Ho3Pt4 (space group R-3) by DFT (r2SCAN) → electrons per atom (filled shells, Ho 5d) 2.0, band centre from the Fermi level (filled shells, Ho 5d) -3.28 eV, electrons per atom (filled shells, Pt 5d) 9.0, band centre from the Fermi level (filled shells, Pt 5d) -3.34 eV
Ca5Rh2Au (space group I4/mcm) by DFT (r2SCAN) → nearest neighbours (Rh–Rh) 2.66 Å, nearest neighbours (Ca–Rh) 2.95 Å, nearest neighbours (Ca–Au) 3.26 Å